According to r2SCAN meta-GGA, a C dangling bond (backed by three C, a C on a Si site of the top layer) with added NH2 near the interface of SiO2 on the polar faces of 4H-SiC (model 4) (1.1 Å into the 4H-SiC from interface 1, the Si face, (0001), of 4H-SiC against SiO2) (remark: one site in one model; a lower structure may be missing; the defect moves or rebonds away from this site; its depth differs with its charge; the same calculation in HSE06 missed its lab check) has a trap energy ET − EV for the +1/0 transition, with EV of 4H-SiC of 0.33 eV.